DFT results

Calculations on Cu incorporated on the Sn sublattice (CuSn) in 1T-tin disulfide (1/9 substitution) with HISS yield a theoretical widest gap near the Fermi level of 0.827 eV, a theoretical gap between filled and empty levels of 0.000 eV, a net spin moment of the cell of 1 μB and a largest spin moment on one atom of 0.355 μB. Experimentally, undoped SnS2 (P-3m1) has a band gap of 2.31 eV.